Computed values

Ir8ZnAl7 (space group Pm-3m), spin-orbit: if heavy by Ziman's formula (on r2SCAN's electron-phonon coupling, with PBEsol's spin-orbit correction) -> rise of the phonon-limited resistivity with temperature at 300 K in r2SCAN, with any correction for spin-orbit coupling 0.397 % per K